TiN(001) film on InP(001) substrate, S on the P site at the interface (areal density 1.43 × 10¹⁴ cm⁻²) was studied in r2SCAN (remark: the Fermi level reaches a band edge; an idealized interface; this method failed its lab check on Si and Ge), where its ΔΦBn (doped − undoped) equals 0.20 eV.